Calculated properties

Within r2SCAN+rVV10 shifted to the HSE06 gap, C6H14N2O2Si (space group P-1) is found to have a refractive index at 589 nm (at 34° from a) of 1.52, a refractive index at 589 nm (at 54° from b) of 1.58 and a refractive index at 589 nm (at 27° from c) of 1.70.